First-principles data

Within HSE06-D3(BJ)//r2SCAN+rVV10, the etch step *HfF5 + *O + HF(g) + HF(g) → *HfF5-F + *O-H + HF(g) (HF splitting its H-F bond over HfF5 and O, with a second HF as the proton's relay) on F-terminated m-HfO₂(1̄11) (18.3 F nm⁻²) (1.31 nm^2 surface supercell) (remark: not checked against measurements; other bonds change too; the barrier may be largely the molecule's release from another site; the product isn't quite the equation's; the surface is metastable, as it has a lower form) is found to have a reverse barrier from an intermediate of 0.49 eV.
Within PBEsol (partly with r2SCAN force constants) + T-matrix and Boltzmann transport, Zr_Ga in alpha-Ga₂O₃ [R3̄c] (charge state +1, free-carrier scattering neglected, defect concentration 1 × 10²⁰ cm⁻³, directionally averaged) (remark: the same calculation in r2SCAN missed its lab check on dopants that give free carriers; the defect's scattering is probably a little low) is found to have a lattice contribution to thermal conductivity at room temperature including boundary scattering with L_b = 20 nm of 5.38 W m-1 K-1, a lattice contribution to thermal conductivity at room temperature including boundary scattering with L_b = 100 nm of 8.12 W m-1 K-1 and a lattice contribution to thermal conductivity at room temperature including boundary scattering with L_b = 1000 nm of 11.9 W m-1 K-1.
The reaction [C2H3O2]* + Ru(EtCp)(dmpd) → dmpd* + [C2H3O2]Ru(EtCp) (Ru(EtCp)(dmpd) = (2,4-dimethylpentadienyl)(ethylcyclopentadienyl)ruthenium) at a full inhibitor layer of acetic acid (bound by AcOH + OH* → C2H3O2* + H2O; 0.7 per nm²) on methylated amorphous SiO2 (a model of SiOCH), with 2.8 Si-CH3 and 1.4 OH per nm² (1.45 nm² cell, gas at 10 Pa) was studied in transition-state theory on optB88-vdW//r2SCAN+rVV10 (remark: not checked against measurements; a higher saddle may lie on the way; from a constrained structure, not a true saddle; one patch of a glass that a learned potential made; the slab may have a lower form; with estimated vibrations), where its log10(r_net / s⁻¹) per site at 150 °C, competing reactions neglected equals -38.4, its log10(r_net / s⁻¹) per site at 250 °C, competing reactions neglected equals -31.4 and its log10(r_net / s⁻¹) per site at 350 °C, competing reactions neglected equals -26.7.
an isolated slab with 6 metal-atom layers built from bulk P21/c HfO₂ in the (1̄11) orientation (neodymium doping in the second cation plane, 2 Nd in place of Hf plus 1 O vacancy per 44 Å², bare surfaces) was studied in r2SCAN+rVV10 (remark: this method missed its lab check), where its segregation energy from the film's middle (negative if favorable) equals -0.330 eV per Nd.
(benzene)(1,3-cyclohexadiene)ruthenium adsorbed on a full inhibitor layer of (dimethylamino)trimethylsilane (bound by SiMe3(NMe2) → SiC5H14N* + ½ H2; 1.9 per nm²) on bare Ru(0001) (1.57 nm² cell) was studied in transition-state theory on rev-vdW-DF2//r2SCAN+rVV10 (remark: not checked against measurements; with estimated vibrations), where its log10 of the rate constant for non-dissociative desorption in s⁻¹ at 150 °C equals 12.8.
Within scalar-relativistic ωB97M-V, the isolated neutral Re–Re diatomic system (lowest electronic state found, relative to the separated-atom limit) (remark: not checked against measurements; lacks spin-orbit coupling, which matters here) is found to have an interaction energy ΔE_int at 1.8 Å of 1.407 eV and an interaction energy ΔE_int at 2 Å of -0.755 eV.
a free-standing (100) film of 8 cation layers cut from tetragonal (P42/nmc) Hf0.5Zr0.5O2 (indexed on a 3.6 × 3.6 × 5.2 Å cell, Hf and Zr in alternate planes, 2×1 cell, bare) was studied in r2SCAN+rVV10 (remark: not checked against measurements; it may have no barrier to the lower form; only metastable), where its mean bond length of O bound to 1 cation (at the face with the higher vacuum level) equals 1.75 Å, its mean Bader charge of O bound to 1 cation (at the face with the higher vacuum level) equals -1.04 e, its mean bond length of oxygen with 2 cation neighbours on the face of higher vacuum level E_vac equals 2.06 Å, its mean Bader charge q_B of oxygen with 2 cation neighbours at the face where the vacuum level is higher equals -1.31 e, its mean bond length of oxygen with 3 cation neighbours on the face of higher vacuum level E_vac equals 2.11 Å and its mean Bader charge q_B of oxygen with 3 cation neighbours at the face where the vacuum level is higher equals -1.31 e.
Mo_Ga in GaAs (defects of charge -1 at 1 × 10²⁰ cm⁻³, no scattering by free electrons or holes) was studied in PBEsol (partly with r2SCAN force constants) + T-matrix and Boltzmann transport (remark: the same calculation in r2SCAN missed its lab check on dopants that give free carriers; the defect's scattering is probably a little low; the change in the bonds probably reaches beyond the atoms calculated; from a small supercell, whose images affect the defect strongly; sensitive to a small gap between the defect's levels), where its phonon thermal conductivity degradation (T = 300 K) equals 22 % and its increase in thermal resistivity at room temperature equals 7.7 m K/kW.
MoO2I2 adsorbed on Mo(111) was studied in RPBE//rev-vdW-DF2 (remark: the same calculation in rev-vdW-DF2 missed its lab check; a bond is so stretched that an adsorbate may be little more than its pieces; some starts fell apart, so it may be short-lived), where its adsorbate binding energy (negative = attractive) equals -5.27 eV and its formation energy referenced to solid Mo and gas-phase HI, H₂O and H₂ equals -6.10 eV.
Within LDA, polar orthorhombic (Pca21) HfO2 with Si on 3.12% of the cation sites and uncompensated vacancies on 1.56% of the O sites (stress-free, one quasi-random Hf31SiO63 cell, single domain, axis 1 the long one and 3 along the polarization as counted from fluorite) (remark: not checked against measurements) is found to have a piezoelectric tensor component e33 of -1.59 C/m², a piezoelectric tensor component e31 of -1.23 C/m², a piezoelectric tensor component e32 of -1.25 C/m², a piezoelectric tensor component e15 of -0.19 C/m² and a piezoelectric tensor component e24 of 0.79 C/m².
Within ωB97M-V/SMD//B3LYP-D4, the aqueous cleavage of the Si-O bond of SiF3-OSi(OH)F2 (a cluster model of SiO2) by OH⁻ (3 further explicit waters, etchant at 1 mol/L, associative path) (remark: this method missed its lab check) is found to have a Gibbs energy of the fourth transition state relative to the separated reactants (Si-O breaks and 3 H transfers, 25 °C) of -41.6 kJ/mol and a G(product complex) − G(separated reactants) at 25 °C of -92.8 kJ/mol.
Within HSE06 ΔSCF, an Al atom (bonded to 4 O at 1.74 to 1.85 Å; 2.4 Å from the defect's centre; 5.0 Å into the amorphous Al2O3 from the interface) at an O vacancy with added N (charge 0; spin moment 1 μB; 5.3 Å into the amorphous Al2O3 from the interface) in a stack of a-Al₂O₃/a-In₃GaZn₂O₈ stack (remark: atoms' shifts narrowly missed their lab check; one small model of the interface; the mean of any spin-split line; the frozen core made Al's shifts 12% off in test molecules) is found to have an Al 2p chemical shift from the average binding energy in the bulk-like region of the amorphous Al₂O₃ in the absence of the defect of -0.12 eV.